Phosphorus-site germanium in filled skutterudite CeFe4P12 (space group Im-3, No. 204) was studied in r2SCAN with HSE06 band edges, where its transition level above valence band (0/-1) equals 0.01 eV and its transition level below conduction band (0/-1) equals 1.15 eV.
A vacancy on the niobium sublattice in Nb3Sb2Te5 (space group I-43m, No. 217) (in the growth that favours it most) was studied in r2SCAN with HSE06 band edges (remark: further charges may be stable), where its formation energy with Fermi level in mid gap equals 2.75 eV.
Within DD-RSH-CAM, niobium-site tungsten in CuNbS3 (space group Pnma, No. 62) (remark: further charges may be stable) is found to have a transition level above valence band (+1/0) of 0.52 eV and a transition level below conduction band (+1/0) of 0.51 eV.
Oxygen-site fluorine in pre-perovskite lead titanate (space group I4/m, No. 87) (site 8h at 0.26 0.55 0) was studied in r2SCAN with HSE06 band edges (remark: further charges may be stable), where its emission width at 300 K (hole capture at charge 0) equals 0.61 eV.
Within r2SCAN with HSE06 band edges, a vacancy on the boron sublattice in BiSc(BO3)2 (space group R-3, No. 148) (in the growth that favours it most) (remark: further charges may be stable) is found to have a formation energy with Fermi level at valence band top (charge +2) of 1.70 eV, a formation energy with Fermi level at valence band top (charge +1) of 2.57 eV, a formation energy with Fermi level at valence band top (charge 0) of 4.29 eV, a formation energy with Fermi level at valence band top (charge -1) of 5.76 eV, a formation energy with Fermi level at valence band top (charge -2) of 7.29 eV and a formation energy with Fermi level at valence band top (charge -3) of 8.77 eV.
Within r²SCAN, a GdAu(001) slab (space group Cmcm, No. 63) (top layer GdAu, then GdAu) is found to have a tensile surface stress averaged over directions of 1.1 N/m.
Within r2SCAN+rVV10, SrFeB (space group P4/nmm) is found to have a calculated band gap of 0.00 eV.
Within HSE06, a CaBi2O4(110) slab (space group C2/c, No. 15) (top layer Bi, then CaO3, from the bulk band edges) is found to have an electron affinity of 1.70 eV.